First-principles data

| crystal | symmetry | system | functional | remark | electrical resistivity at 300 K [μΩ cm] |
|---|---|---|---|---|---|
| SnHf₂Mg | P4/mmm, no. 123 | - | GGA-PBEsol | - | 24.9 |
| InZrSb₂ | Amm2, no. 38 | - | GGA-PBEsol | - | 20.1 |
| LaSr | P4/nmm, no. 129 | at the lattice parameters of CaLa | GGA-PBEsol | - | 83.8 |
| LiMg₅ | P6̄2m, no. 189 | at the lattice parameters of Mg₅Zn | GGA-PBEsol | - | 5.5 |
| RhMoHfTa | P4mm, no. 99 | at the lattice parameters of TaNbMoRh | GGA-PBEsol | - | 16.1 |
| Ir₂CaB₂ | Fddd, no. 70 | - | r²SCAN | - | 32.1 |
| WNbGe | P6̄2m, no. 189 | - | r²SCAN | - | 87.2 |
| TiYB₄ | Pmma, no. 51 | (2,2) superlattice | GGA-PBEsol | - | 19.0 |
| AgW₄ | I4/m, no. 87 | - | GGA-PBEsol | - | 34.0 |
| MoVSi | Ima2, no. 46 | - | GGA-PBEsol | - | 46.4 |
| TiNiGa | I4mm | - | r²SCAN | - | 47.8 |
| IrTaTi₂ | P4₂/mmc, no. 131 | - | GGA-PBEsol | - | 53.6 |
| SnSc | Cmcm, no. 63 | - | GGA-PBEsol | - | 25.2 |
| IrTa₂ | I4/mcm, no. 140 | - | GGA-PBEsol | - | 69.6 |
| ordered MoGe₀.₅Si₁.₅ | P4/mmm, no. 123 | - | r²SCAN | - | 17.8 |
| InRh₂Mg | P4/mmm, no. 123 | - | r²SCAN | - | 4.2 |
| Ru₃Zr₂Hf | P4/mmm, no. 123 | - | r²SCAN | - | 6.5 |
| Hf2O | Pnnm | - | GGA-PBEsol | - | 28.0 |
| Ir₂RuW | P4/mmm, no. 123 | at the lattice parameters of WRuNi₂ | GGA-PBEsol | - | 6.3 |
| Zn₄Ca | I4/mmm, no. 139 | at the lattice parameters of CaAl₄ | GGA-PBEsol | - | 18.5 |
| Ti₂Hf₃Sc | P6̄2m, no. 189 | - | r²SCAN | - | 46.9 |
| V₄W₂C₅Si | P3m1, no. 156 | - | r²SCAN | - | 143.3 |
| NbNi2Al | P63/mmc | - | r²SCAN | doubtful | 69.8 |
| L21 GaCu₂Sc | - | - | GGA-PBEsol | - | 17.5 |
| Hf₄N₂AsSb | P6̄m2, no. 187 | - | r²SCAN | - | 43.5 |
| ScLa₂Si₂ | Immm, no. 71 | - | r²SCAN | - | 63.5 |
| Ga₂CuHf | P4/mmm, no. 123 | at the lattice parameters of TaCuGa₂ | GGA-PBEsol | - | 11.4 |
| NbZrHf₂N₄ | P6̄m2, no. 187 | - | GGA-PBEsol | - | 29.1 |
| ZnPt₃Ca₂ | R3̄m, no. 166 | - | GGA-PBEsol | - | 13.8 |
| MoNbGe₂ | P3m1, no. 156 | - | r²SCAN | - | 49.5 |
| CuAl7 | Cmmm | - | r²SCAN | - | 5.2 |
| Ru₂GeZn | P4/mmm, no. 123 | - | GGA-PBEsol | - | 17.4 |